Simulation summary

Task: estimate the r2SCAN result for Al3RuNb2 [P6_3/mmc, no. 194].
Answer: density of electronic states g(E) within roughly 0.4 eV on either side of the Fermi level 0.624 states/eV per atom

Q: What does r²SCAN+rVV10 give for Co substituting for Pt (10-fold site) in YScPt2 [P21/m] (1 in 16)?
A: The density of electronic states g(E) within roughly 0.4 eV on either side of the Fermi level is 0.522 states/eV per atom.